Computed values

DFT-HSE06 predicts that a (100)-oriented slab of PdMgCa (approximately 14 Å thick, with In on the outermost Mg sites) (remark: doubtful) has a DOS within ~0.2 eV of EF of 0.344 states/eV per atom.
DFT-r2SCAN gives a (110)-oriented MoWGe4 surface in P4/mmm, No. 123 (slab thickness = 9.3 Å) a DOS within ~0.2 eV of EF of 0.578 states/eV per atom.
HISS+SOC gives the (100) surface of TaNb2C3 in P4/nmm (9.4 Å film) a DOS within ~0.2 eV of EF of 0.212 states/eV per atom.
DFT (LDA) predicts that a (110)-oriented PdCo2Sc3 surface in P4/mmm, No. 123 (slab thickness = 4.4 Å) has a DOS within ~0.2 eV of EF of 0.941 states/eV per atom and a maximum local spin moment of 0.000 μ_B.
DFT-PBEsol predicts that a (001)-oriented slab of iron arsenide (approximately 9 Å thick, with Bi on the outermost As sites) has a DOS within ~0.2 eV of EF of 0.801 states/eV per atom, a spin polarisation near the Fermi level of -41.97 % and a maximum local spin moment of 2.014 μ_B.
DFT (LDA) gives a (111)-oriented δ-titanium hydride surface (slab thickness = 12.6 Å) (remark: doubtful: the average over energy may be far from the value at the Fermi level itself, and can even change the other way) a DOS within ~0.2 eV of EF of 0.723 states/eV per atom.
DFT-HSE06 predicts that Zn4Au3Mg in C2/m, No. 12 has a DOS within ~0.2 eV of EF of 0.188 states/eV per atom.
DFT-r2SCAN gives the (101) surface of Nb5Pd4Au in P4/mmm (11.1 Å film) a DOS within ~0.2 eV of EF of 0.901 states/eV per atom.
DFT-r2SCAN predicts that NiCu4 in I4/m has a DOS within ~0.2 eV of EF of 0.407 states/eV per atom.
vdW-DF-cx gives InAl3N2P2 in P3m1 a DOS within ~0.2 eV of EF of 0.094 states/eV per atom.
DFT (LDA) predicts that BiZnTi in I4/mmm, No. 139 has a DOS within ~0.2 eV of EF of 0.692 states/eV per atom.
DFT-r2SCAN predicts that a (010) film of Co2Pt2NiAl (about 7 Å thick (on the ordered crystal's own axes)) has a DOS within ~0.2 eV of EF of 0.696 states/eV per atom, a spin polarisation near the Fermi level of -43.38 % and a maximum local spin moment of 2.082 μ_B.
DFT-PBEsol gives a (110) film of Co2PtNi2 (about 7 Å thick (on the ordered crystal's own axes), with Al for the outermost Pt) a DOS within ~0.2 eV of EF of 1.033 states/eV per atom, a spin polarisation near the Fermi level of -55.11 % and a maximum local spin moment of 1.870 μ_B.
BLYP+SOC gives a (001)-oriented RuTl2Cl2Br4 surface in C2/m, No. 12 (slab thickness = 5.8 Å) a DOS within ~0.2 eV of EF of 0.593 states/eV per atom, a maximum local spin moment of 1.347 μ_B and a maximum on-site orbital magnetic moment (absolute value) of 0.199 μ_B.
DFT-PBEsol gives V2Ti3N4 in C2/m, No. 12 a DOS within ~0.2 eV of EF of 0.320 states/eV per atom, a GH of 163.3 GPa, a Hill-averaged Young's modulus of 403.8 GPa, a Poisson's ratio (Voigt–Reuss–Hill average) of 0.236, a longitudinal sound velocity vl (polycrystalline) of 9.127 km/s and a polycrystalline transverse sound velocity of 5.364 km/s.
DFT-r2SCAN gives a (100)-oriented PdMgSr surface in Pnma, No. 62 (slab thickness = 15.0 Å) (remark: doubtful) a DOS within ~0.2 eV of EF of 0.476 states/eV per atom.
r²SCAN+SOC predicts that a (100)-oriented VHf4N4 surface in I4/m, No. 87 (slab thickness = 3.4 Å) has a DOS within ~0.2 eV of EF of 0.362 states/eV per atom, a maximum local spin moment of 2.294 μ_B and a maximum on-site orbital magnetic moment (absolute value) of 0.041 μ_B.
DFT-HSE06 predicts that a (11-20)-oriented NiRhRu4 surface in P3m1, No. 156 (slab thickness = 4.0 Å) has a DOS within ~0.2 eV of EF of 0.937 states/eV per atom.
optB86b-vdW predicts that orthorhombic chromium monoboride has a DOS within ~0.2 eV of EF of 0.669 states/eV per atom and a mean carrier speed at the Fermi energy of 3.372 10⁵ m/s.
DFT-r2SCAN predicts that Al5NiCo2 in I4mm, No. 107 has a DOS within ~0.2 eV of EF of 0.518 states/eV per atom.
DFT-r2SCAN gives Pt2CoFe in Cm, No. 8 a DOS within ~0.2 eV of EF of 0.680 states/eV per atom, a mean carrier speed at the Fermi energy of 3.973 10⁵ m/s, a spin polarisation near the Fermi level of -60.82 % and a maximum local spin moment of 3.193 μ_B.
DFT-PBEsol gives the (010) surface of Y6Au5Sn in Cmmm (22.8 Å film) a DOS within ~0.2 eV of EF of 0.689 states/eV per atom.
DFT-PBEsol predicts that a (10-10)-oriented Ga2PdSr surface in R-3m, No. 166 (slab thickness = 9.9 Å) has a DOS within ~0.2 eV of EF of 0.577 states/eV per atom.
DFT (LDA) predicts that a (11-20)-oriented slab of InSc2S (~9 Å thick, indexed on the ordered crystal's axes, outermost S replaced by Te) has a DOS within ~0.2 eV of EF of 0.801 states/eV per atom.
DFT-HSE06 predicts that a (110)-oriented slab of Al3Cu4W (thickness ≈ 8 Å) has a DOS within ~0.2 eV of EF of 0.171 states/eV per atom.
HISS predicts that AgW7 in Cmmm, No. 65 has a DOS within ~0.2 eV of EF of 0.344 states/eV per atom.
r²SCAN+SOC gives a (100)-oriented AgMg2BaSi surface in I4mm, No. 107 (slab thickness = 9.1 Å) a DOS within ~0.2 eV of EF of 0.462 states/eV per atom.
SOGGA predicts that the (001) surface of Mn2Pt6Ni in Fmmm (11.6 Å film) (remark: not the ground state) has a DOS within ~0.2 eV of EF of 1.085 states/eV per atom, a spin polarisation near the Fermi level of 34.03 % and a maximum local spin moment of 3.777 μ_B.
DFT-PBEsol gives a (100)-oriented slab of Rh5Nb (approximately 8 Å thick, with Mo on the outermost Nb sites) a DOS within ~0.2 eV of EF of 1.361 states/eV per atom.
DFT-HSE06 gives the (11-20) surface of LaCo2 in P6/mmm (3.9 Å film) (remark: doubtful: the cells may be in different spin or electronic states, so their differences needn't come from the stated change) a DOS within ~0.2 eV of EF of 0.229 states/eV per atom, a spin polarisation near the Fermi level of 82.55 % and a maximum local spin moment of 1.893 μ_B.
optPBE-vdW predicts that the (001) surface of Sr3Au2Ge2 in C2/m (7.2 Å film) has a DOS within ~0.2 eV of EF of 0.793 states/eV per atom.
MGGAC gives a (11-20)-oriented Ni2TiHf surface in R-3m, No. 166 (slab thickness = 4.1 Å) a DOS within ~0.2 eV of EF of 1.043 states/eV per atom.